Calculated properties

At the level of a mean-field microkinetic model on RPBE//rev-vdW-DF2 (worse than guessing on published processes), thermal ALD of Ir on Ir(211) from Ir(EtCp)(chd), then N2H4 (doses: 10 Pa for 2 s then 100 Pa for 10 s, with 5 s purges, chd: 1,3-cyclohexadiene) (remark: this model missed its lab check; every site acts as a step edge in the model; the precursor already loosens a ligand as it lands; the model has no sink for the precursor's carbon, so any that stays limits growth; unlimited, CVD-like growth from an endless supply of gas; not yet steady) shows a net Ir deposition per ALD cycle at 300 °C of 18 atoms/nm².